* Cd3BeSe4 in R3m: PBEsol min. optical phonon freq. at Γ (imag. as negative) 27.04 cm⁻¹